{"compound": "pair of neutral Be and Rb atoms in vacuum", "system": "lowest electronic state found, spin-unrestricted", "method": "scalar-relativistic ωB97M-V", "remark": "unlike r2SCAN's", "net number of unpaired electrons at 1.6 Å": 1, "net number of unpaired electrons at 1.8 Å": 1}